Within MACE-MPA-0 (machine-learned potential), Co4GaAlSn2 (Pmmm) is found to have a volume per atom of 13.4 Å³ per atom.
Within HSE03, La2Cd4Zn2GaSn (C222) is found to have a lowest zone-center optical phonon frequency (negative if imaginary) of -25.23 1/cm.
Within SCAN, PbHg2ZnTe2S2 (Pmm2) (remark: doubtful: it includes the strain energy of another functional's geometry) is found to have an E_form of -0.26 eV/atom.
InAl3N4 (R3m) was studied in PBEsol on HSE06 bands+SOC, where its basal-plane hole mobility at 300 K equals 39.31 cm²/Vs, its 300 K hole mobility along the crystallographic c axis equals 0.017 cm²/Vs, its ⟨μh⟩ in the strained plane (300 K) equals 39.31 cm²/Vs and its hole mobility μh normal to the plane of strain at 300 K equals 0.017 cm²/Vs.